First-principles data

Calculations on monoclinic Ti3MoSi3Ge [Pm] with PBE yield a ⟨dNN⟩ (Mo site, 7-fold coordination) of 2.621 Å.